Sc2BiSbSe6 (space group #8) by r2SCAN+D3(BJ)-ATM -> E_f -1.14 eV atom⁻¹
BaCa3O4 (space group #221) by DFT (r2SCAN) -> E_f -2.92 eV atom⁻¹
TaW3 (space group Immm) by SOGGA (remark: doubtful: it includes the strain energy of another functional's geometry) -> E_f -0.08 eV atom⁻¹
In3NAsSb (space group #8) by MS-PBEl (remark: doubtful: it includes the strain energy of another functional's geometry) -> E_f 0.09 eV atom⁻¹
Pb2GeBr6 (space group #162) by rev-vdW-DF2 -> E_f -1.02 eV atom⁻¹
BeCd3TeSe3 (space group #160) by r2SCAN-L -> E_f -0.64 eV atom⁻¹
LuLi4Ag (space group #191) by SOGGA -> E_f 0.04 eV atom⁻¹
CsRbCd2OSe2 (space group #2) by mBEEF (remark: doubtful: it includes the strain energy of another functional's geometry) -> E_f -1.14 eV atom⁻¹
Ba6Mg2In (space group #69) by BLYP (remark: doubtful: it includes the strain energy of another functional's geometry) -> E_f -0.18 eV atom⁻¹
HfSc5Ru4Ni2 (space group I4/mmm) by MACE-MPA-0 (machine-learned potential) -> E_f -0.62 eV atom⁻¹
Y3RuGa3Ge2 (space group #189) by PET-OMAD-S (machine-learned potential) -> E_f -0.79 eV atom⁻¹
Ca2InGaPN (space group #44) by MACE-MPA-0 (machine-learned potential) -> E_f -0.60 eV atom⁻¹
PtIn5 (space group #11) by DFT (r2SCAN) -> E_f -0.25 eV atom⁻¹
Ta4CS5 (space group #12) by DFT (PBEsol) -> E_f -1.05 eV atom⁻¹
BaPtZn (space group #194) by r2SCAN+SOC -> E_f -0.70 eV atom⁻¹
Hf3PtS8 (space group #10), 2D form, 1-layer-thick film by HSE06+D3(BJ) (remark: doubtful: it includes the strain energy of another functional's geometry) -> E_f -1.37 eV atom⁻¹
Ba3SrCu2Si4O14 (space group Cm) by hybrid DFT (HSE06) -> E_f -2.71 eV atom⁻¹
TaW2S4Se2 (space group #8) by SCAN+rVV10 (remark: doubtful: it includes the strain energy of another functional's geometry) -> E_f -0.86 eV atom⁻¹
Ga6Al2P5Sb3 (space group #160) by DFT (PBEsol) -> E_f -0.23 eV atom⁻¹
LiSrP (space group #62) by DFT (PBEsol) -> E_f -1.01 eV atom⁻¹
Ta3Mn3Co3Al2Ga (space group Imm2) by DFT (r2SCAN) -> E_f -0.28 eV atom⁻¹
Pt3PdNi4 (space group #99) by DFT (r2SCAN) (remark: doubtful: it includes the strain energy of another functional's geometry) -> E_f -0.08 eV atom⁻¹
IrSb (space group P63/mmc) by hybrid DFT (HSE06) (remark: doubtful: it includes the strain energy of another functional's geometry) -> E_f -0.34 eV atom⁻¹
Bi3SbAsSe2 (space group #2) by DFT (PBEsol) -> E_f -0.09 eV atom⁻¹